Simulation summary

Task: estimate the transition-state theory on rev-vdW-DF2//r2SCAN+rVV10 result for the reaction MoCl5 → MoCl4* + Cl* (opening one of the surface's Si-O bonds) on a-SiO2 with 4.1 F/nm² (1.45 nm² cell, gas at 10 Pa) (remark: this method missed its lab check on sticking probabilities; one patch of a glass that a learned potential made; the slab has a lower form; with estimated vibrations).
Answer: log10 of the surface reaction rate constant relative to the adsorbed state, k in s⁻¹, T = 250 °C 0.3

Task: estimate the transition-state theory on optB88-vdW//r2SCAN+rVV10 result for the reaction N-H* + Ru(EtCp)(dmpd) → N-Ru(dmpd)* + EtCpH (Ru(EtCp)(dmpd) = (2,4-dimethylpentadienyl)(ethylcyclopentadienyl)ruthenium) on amorphous Si3N4 with 4.3×10¹⁴ cm⁻² NH2 and 4.3×10¹⁴ cm⁻² NH (1.16 nm² cell, gas at 10 Pa) (remark: r2SCAN+rVV10 missed its lab check on sticking probabilities; crowded by its periodic images; its edge-sharing tetrahedra may be unusually reactive; one patch of a glass that a learned potential made; the slab has a lower form; with estimated vibrations).
Answer: log10 of the surface reaction rate constant relative to the adsorbed state, k in s⁻¹, T = 250 °C -6.0